gaseous ScCp2(SMe) by PBE0-D3(BJ) => magnitude of the dipole moment 2.55 D, orbital energy of the HOMO -6.15 eV, calculated energy difference between the LUMO and the HOMO 4.65 eV, E_ZPE 546.2 kJ mol⁻¹, standard molar entropy S°_m(298 K) 483 J/(mol K), harmonic vibrational frequency of the most intense IR band 808 1/cm
an adlayer of tmeda on Co/Si-terminated CoSi2(110), 1.21 nm² cell, tmeda: tetramethylethylenediamine by optB88-vdW//rev-vdW-DF2 (remark: not checked against measurements) => adsorption energy per adsorbate averaged over the adlayer, 0.8 per square nanometre, negative if bound -1.61 eV, adsorption energy per adsorbate averaged over the adlayer, 1.6 per square nanometre, negative if bound -1.45 eV, adsorption energy per adsorbate averaged over the adlayer, 2.5 per square nanometre, negative if bound -1.22 eV
a-SiO2 (1 OH per 6 Si, Si36O75H6 supercell), reaction Si-O + HCl → Si-Cl + H-O of one molecule with one Si-O bond, one representative site, d(Si–O) = 1.6 Å, ∠Si–O–Si = 150°, attacked Si bound to 4 O, leaving O to 2 Si by r2SCAN on r2SCAN+rVV10 geometries (remark: not checked against measurements; the glass is a bond-switching model) => pre-reaction complex (PRC) formation energy from the free gas molecule and the empty glass host -0.19 eV
non-crystalline In-Zn oxide of metal composition In:Zn = 1:3, Zn atom (bonded to 4 O; 3.88 Å from the defect) (the higher in coupling of 2 such) at an O vacancy (charge 0; the missing O was bonded to 1 In and 3 Zn; nearest metals Zn at 1.4 Å, Zn at 1.8 Å, In at 2.0 Å, Zn at 2.5 Å and Zn at 3.1 Å) by LAK on r2SCAN geometries (remark: such values missed their lab check; a learned potential made the glass; the structure isn't a minimum in HSE06) => ⁶⁷Zn NMR quadrupolar coupling parameter C_Q 13.0 MHz